monoclinic RbOH (P21/m, no. 11), +1.5% biaxial strain in the (010) plane, other dimensions held | DFT (PBEsol) | mean electron mass: 0.43 m_e
AlB5N6 (Amm2), at 6 GPa | LAK | mean electron mass: 0.50 m_e